First-principles data

At the r²SCAN with HSE06 band edges level, a gold atom occupying a zirconium lattice site in triclinic ordered Hf0.5Zr0.5O2 (P-1, no. 2) (alloy with ordered site occupancies) shows a most positive thermodynamically stable charge state of 1 e and a lowest stable net charge of -3 e.

According to HSE06, a selenium atom occupying a silicon lattice site in beta-molybdenum disilicide (P6_222, no. 180) (remark: a charge may not be stable; this method missed its lab check) has a most positive thermodynamically stable charge state of 2 e.

According to r²SCAN with HSE06 band edges, Hf on Sc's site in ScAl7N8 (Cm) (an ordered alloy) (remark: a further charge may be stable; this method missed its lab check) has a most positive thermodynamically stable charge state of 1 e and a lowest stable net charge of 0.00 e.

At the DD-RSH-CAM level, Au on Zr's site in ZrO2 (Pca21) shows a most positive thermodynamically stable charge state of 1 e and a lowest stable net charge of -3 e.

At the r²SCAN with HSE06 band edges level, a carbon atom occupying an yttrium lattice site in YAG (YAG) (Ia-3d, no. 230) (remark: this method missed its lab check) shows a most positive thermodynamically stable charge state of 1 e.

According to HSE06, interstitial silicon in indium antimonide (remark: a lower state may be missing; this method missed its lab check) has a most positive thermodynamically stable charge state of 2 e and a lowest stable net charge of 0.00 e.

According to r²SCAN+rVV10 with HSE06 band edges, interstitial N in rhombohedral Sb2Te3 (R-3m) (remark: a lower state may be missing; a further charge may be stable; a charge may not be stable; this method missed its lab check) has a most positive thermodynamically stable charge state of -1 e and a lowest stable net charge of -3 e.

At the r²SCAN with HSE06 band edges level, a tantalum atom occupying a tin lattice site in rutile tin dioxide (P4_2/mnm, no. 136) (remark: a further charge may be stable; this method missed its lab check) shows a most positive thermodynamically stable charge state of 1 e and a lowest stable net charge of 0.00 e.

According to r²SCAN with HSE06 band edges, a lead atom occupying a carbon lattice site in 4H-silicon carbide (P6_3mc, no. 186) (Wyckoff 2b site, 4-fold coordinated by Si, mean neighbour distance 1.88 Å) has a most positive thermodynamically stable charge state of 3 e and a lowest stable net charge of 0.00 e.

According to r²SCAN with HSE06 band edges, interstitial Na in wurtzite AlN (P63mc) (remark: a lower state may be missing; a further charge may be stable) has a most positive thermodynamically stable charge state of 1 e and a lowest stable net charge of 0.00 e.

At the HSE06 level, interstitial Mg in 2H-WSe2 (P63/mmc) (remark: a further charge may be stable; a lower state may be missing; this method missed its lab check) shows a most positive thermodynamically stable charge state of 2 e and a lowest stable net charge of 0.00 e.

At the DD-RSH-CAM level, a cadmium atom occupying an aluminum lattice site in monoclinic ordered Ga0.125Al0.875N (Cm, no. 8) (ordered-alloy cell, site 2a, N coordination number 4, mean interatomic distance to these N atoms 1.90 Å) (remark: a lower state may be missing; a further charge may be stable; this method missed its lab check) shows a most positive thermodynamically stable charge state of 1 e and a lowest stable net charge of -1 e.

At the HSE06 level, a lead atom occupying a gallium lattice site in gallium arsenide (remark: this method missed its lab check) shows a most positive thermodynamically stable charge state of 1 e and a lowest stable net charge of 0.00 e.

According to DD-RSH-CAM, a hafnium atom occupying a zinc lattice site in ordered inverse spinel zinc orthostannate (P4_122, no. 91) (lattice site of multiplicity 4 and Wyckoff letter a, bonded to 6 O, bond lengths averaging 2.13 Å) (remark: a further charge may be stable) has a most positive thermodynamically stable charge state of 2 e and a lowest stable net charge of 0.00 e.

According to r²SCAN+rVV10 with HSE06 band edges, interstitial Mn in 2H-MoS2 (P63/mmc) (remark: a lower state may be missing) has a most positive thermodynamically stable charge state of 2 e.

According to HSE06, interstitial platinum in C-type yttria (remark: a further charge may be stable; a lower state may be missing; this method missed its lab check) has a most positive thermodynamically stable charge state of 4 e.

According to HSE06, interstitial aluminum in alpha-molybdenum ditelluride (remark: a lower state may be missing; a further charge may be stable; this method missed its lab check) has a most positive thermodynamically stable charge state of 2 e and a lowest stable net charge of 0.00 e.

According to r²SCAN with HSE06 band edges, Hf on Zn's site in ZnInGaO4 (R3m) (remark: a further charge may be stable) has a most positive thermodynamically stable charge state of 2 e and a lowest stable net charge of 0.00 e.

According to r²SCAN with HSE06 band edges, a chromium atom occupying a titanium lattice site in rutile titanium dioxide (remark: this method missed its lab check) has a most positive thermodynamically stable charge state of 2 e and a lowest stable net charge of -1 e.

According to r²SCAN with HSE06 band edges, Hf on Ta's site in Ta3N5 (Cmcm) (on the 4c site with 6 N neighbours at a mean 2.08 Å) (remark: this method missed its lab check) has a most positive thermodynamically stable charge state of 3 e and a lowest stable net charge of -1 e.

According to DD-RSH-CAM, interstitial Mg in B-Nb2O5 (C2/c) (remark: a lower state may be missing; a further charge may be stable; this method missed its lab check) has a most positive thermodynamically stable charge state of 2 e and a lowest stable net charge of 0.00 e.

At the HSE06 level, an arsenic atom occupying a boron lattice site in c-boron nitride (remark: a further charge may be stable) shows a most positive thermodynamically stable charge state of 2 e and a lowest stable net charge of 0.00 e.

According to r²SCAN with HSE06 band edges, interstitial arsenic in monoclinic boron carbide (Cm, no. 8) (remark: a lower state may be missing; a charge may not be stable; a further charge may be stable; the guest may have taken a host atom's site) has a most positive thermodynamically stable charge state of 3 e.

According to r²SCAN with HSE06 band edges, interstitial chromium in magnesium aluminate spinel (remark: a lower state may be missing; the carriers may be the host's own; a charge may not be stable) has a most positive thermodynamically stable charge state of 4 e.

According to HSE06, a boron atom occupying a silicon lattice site in quartz (silica) (P3_221, no. 154) (remark: a lower state may be missing; the carriers may be the host's own; a charge may not be stable; a further charge may be stable; not checked against measurements) has a most positive thermodynamically stable charge state of 3 e.

At the HSE06 level, interstitial arsenic in alpha-gallium(III) oxide (R-3c, no. 167) (remark: a lower state may be missing; the guest may have taken a host atom's site; this method missed its lab check) shows a most positive thermodynamically stable charge state of 5 e.

According to HSE06, a tin atom occupying an aluminum lattice site in sapphire (aluminum oxide) (remark: this method missed its lab check) has a most positive thermodynamically stable charge state of 1 e and a lowest stable net charge of -1 e.

According to r²SCAN+rVV10 with HSE06 band edges, an erbium atom occupying an antimony lattice site in antimonselite (antimony triselenide) (4c Wyckoff site, 6 Se neighbors, mean distance 2.95 Å) (remark: a charge may not be stable) has a most positive thermodynamically stable charge state of 2 e and a lowest stable net charge of -2 e.

According to DD-RSH-CAM, a zirconium atom occupying a germanium lattice site in alpha-germanium selenide (remark: a further charge may be stable) has a most positive thermodynamically stable charge state of 2 e and a lowest stable net charge of 0.00 e.

At the HSE06 level, a silicon atom occupying an oxygen lattice site in rhombohedral PZT 50/50 (R3m, no. 160) (Wyckoff 9b, coordination shell 1 × Ti and 1 × Zr, mean distance 2.05 Å) (remark: a further charge may be stable) shows a most positive thermodynamically stable charge state of 4 e and a lowest stable net charge of -2 e.

According to r²SCAN with HSE06 band edges, interstitial titanium in zinc selenide (remark: a lower state may be missing; a charge may not be stable; a further charge may be stable) has a most positive thermodynamically stable charge state of 4 e.

According to DD-RSH-CAM, a boron atom occupying a germanium lattice site in alpha-germanium telluride (remark: this method missed its lab check) has a most positive thermodynamically stable charge state of 1 e.